Computed values

compound & system & functional & remark & solute binding energy relative to an interstitial site in bulk Ru, negative if bound [eV] \\
\hline
B at the (11-21)[1-100] symmetric tilt grain boundary in hcp Ru & substituting for Ru 0.7 Å from the boundary plane, one solute atom per 0.84 nm² & r2SCAN & this method missed its lab check & -0.06 \\